First-principles data

With DFT-r2SCAN, we obtain for interstitial Cu (Cu_i) in In1 N1 in P4_2/mnm a relaxation volume of one Cu interstitial of 8.7 Å3 and a change in total magnetic moment of the cell on adding one Cu atom of 0.00 Bohr magnetons. With r²SCAN+rVV10, we obtain for interstitial Cu (Cu_i) in Hg1 Li2 Sn1 Te4 in I-42m (remark: with one Li atom pushed out of its site) a relaxation volume of one Cu interstitial of 6.5 Å3. Calculations on interstitial Cu (Cu_i) in Hg5 Li10 Pb1 Sn4 Te20 in I-4 with r²SCAN+rVV10 (remark: with one Li atom pushed out of its site) yield a relaxation volume of one Cu interstitial of 5.3 Å3. Calculations on interstitial Cu (Cu_i) in Mo1 O6 W1 in P2_1/c with DFT-r2SCAN yield a relaxation volume of one Cu interstitial of -15.6 Å3 and a change in total magnetic moment of the cell on adding one Cu atom of 0.00 Bohr magnetons. Calculations on interstitial Cu in CaTe2O7 in Imma with DFT-r2SCAN yield a relaxation volume of one Cu interstitial of 6.2 Å3 and a change in total magnetic moment of the cell on adding one Cu atom of 0.35 Bohr magnetons. Calculations on interstitial Cu in beta′-MoO3 in P21/c with DFT-r2SCAN yield a relaxation volume of one Cu interstitial of -19.0 Å3 and a change in total magnetic moment of the cell on adding one Cu atom of 0.00 Bohr magnetons. Calculations on interstitial Cu in Li2HgGeTe4 in I-42m with r²SCAN+rVV10 (remark: with one Li atom pushed out of its site) yield a relaxation volume of one Cu interstitial of 3.6 Å3.